## MoBr4 on the (110) surface of molybdenum precovered with 5.3 iodine atoms per nm², surface cell area 1.12 nm²
r²SCAN+rVV10//rev-vdW-DF2 results
remark: the same calculation in rev-vdW-DF2 missed its lab check on clean surfaces; the layer rearranges into a higher form than its reference, and a lower one may exist; an adsorbed state may be short-lived; it may split as it lands
shift in adsorption energy vs. the clean surface (positive if weaker): 3.35 eV